Calculations on SSc$_4$ (space group #166) with MACE-MPA-0 (machine-learned potential) yield a formation energy of -0.68 eV per atom. Calculations on Ba$_2$CuFO$_2$ (space group #166) with DFT (r2SCAN) yield a formation energy of -2.58 eV per atom.